Calculated properties

formula  symmetry  functional  total magnetic moment per atom [μ_B/atom]
Si39C41  I-4m2, tetragonal  r2SCAN  0.00